DFT results

Compound	System	Functional	Remark	Result
bare β-Si3N4(0001)	surface N atom (bonded to H and 2 Si; 0.3 Å below the adsorbate-free surface's top heavy atom) beside reacted SiMe3Cl (split into C3H8Si (on N and Si), H (on N) and Cl (on Si)), coverage 0.67 per nm²	r²SCAN+rVV10	the surface is metastable, as it has a lower form; other products may be lower	bond distance R(N–H) 1.02 Å; shortest N-Si bond distance 1.67 Å; longest N-Si bond distance 1.76 Å
dried non-crystalline SiO2 with strained, surface-exposed Si and free OH at an areal density of 1.4 nm⁻²	N atom (bonded to H and 2 C) of intact adsorbed imidazole, adsorbed at an areal density of 0.69/nm²	r²SCAN+rVV10	one small patch, and a learned potential made the glass; the surface is metastable, as it has a lower form	bond distance R(N–H) 1.01 Å; shortest N-C bond distance 1.34 Å; longest N-C bond distance 1.38 Å; height relative to the topmost heavy atom of the surface before adsorption 1.8 Å